DFT results

Formula & Space group & Case & Method & Remark & Result \\
\hline
InGaSSe & P3m1 & freestanding sheet, 2 layers & HSE06@PBE & doubtful & IP 6.59 eV \\
NbW$_{3}$Se$_{8}$ & Pmm2 & - & r2SCAN & doubtful: it includes the strain energy of another functional's geometry & heat of formation -0.68 eV/atom \\
ordered Ni$_{2}$Ge$_{0.25}$Si$_{0.75}$ & Pm & cobalt-for-nickel substitution (CoNi) (site 5 of 8), 1 in 16 & PBEsol & - & a-axis lattice constant 4.963 Å; unit-cell parameter b 3.705 Å; c lattice constant 7.052 Å; mean distance between the dopant and its 13 nearest neighbours 2.532 Å; relative change in volume per atom -0.197 % \\
In$_{5}$AlGa$_{2}$P$_{3}$Sb$_{5}$ & Pm & - & r2SCAN+D4 & - & calculated electronic band gap 0.00 eV \\
VPt3 & Pm-3m & (111) surface, 11.3 Å film & PBEsol & - & calculated electronic band gap 0.00 eV \\
KMo$_{2}$AgC$_{2}$ & P$\bar{6}$m2 & - & PBEsol & - & density of states N(E) averaged over approximately E$_{F}$ ± 0.4 eV 0.688 states/eV per atom \\
VNbO4 & I-4m2 & - & HSE06 & - & magnetization M 0.33 μ_B/atom \\
Pb2TeS & R-3m & Se substituting for S, under -1.5% of biaxial strain in the (0001) plane ({111} on the underlying cubic axes), 14.3% Se & HSE06@PBE & - & calculated maximum gap around the Fermi energy 0.836 eV; calculated ε(lowest unoccupied) − ε(highest occupied) 0.836 eV \\